Calculated properties

vdW-DF2 predicts that Ga4TeSeS2 in P3m1 (biaxial ε∥ = -0.8%, (0001) plane) (remark: doubtful: the gap is so narrow that the bands may be inverted) has a directional harmonic mean hole mass ⟨1/mh*⟩⁻¹ of 0.248 m0.
LDA predicts that an ultrathin sheet of gallium arsenide (remark: doubtful) has a density of states N(E) averaged over approximately EF ± 0.2 eV of 0.134 states/eV per atom.
MACE-MPA-0 (machine-learned potential) gives SbInS2 in P-6m2 a lowest zone-center optical phonon frequency (negative if imaginary) of -31.05 cm-1.
r2SCAN predicts that NaTi2Mn6O13 in R-3 has a largest on-site spin moment of 3.940 μ_B.
Stillinger-Weber (force field) predicts that Zn2SSe in P63mc (+3% biaxial strain in the (0001) plane) has a lowest zone-center optical phonon frequency (negative if imaginary) of 60.53 cm-1.
PBEsol gives InGaNAs in P3m1 (-0.5% biaxial strain in the (11-20) plane) an atomic volume of 19 A^3/atom.
SevenNet-l3i5 (machine-learned potential) predicts that TiSiC2 in R3m has a B0 of 159 GPa.
PBEsol gives ordered Hf0.75Ti0.25O2 in Cmmm an E_form of -3.4 eV/atom.
PET-OMat-S (machine-learned potential) gives NbTlAlAs2 in P-4m2 an E_form of -0.1 eV/atom.
PBE gives CrFeNi2P2 in P-62m an E_form of -0.5 eV/atom.
PBE gives Pb2OTe in R-3m an E_form of -0.5 eV/atom.
PET-OMat-S (machine-learned potential) predicts that Nb3V2N5 in Amm2 (biaxial ε∥ = +2%, (100) plane) has a strain energy Es of 17.06 meV atom⁻¹ and a half-trace of the in-plane stress tensor (compression negative) of 12.90 GPa.